| Formula | Symmetry | Functional | n_a(589 nm) | Refractive index along the b axis at 589 nm | n_c(589 nm) |
|---|---|---|---|---|---|
| plumboselite (O5Pb3Se) | Cmc2_1 | r²SCAN+rVV10 shifted to the HSE06 gap | 2.37 | 2.34 | 2.29 |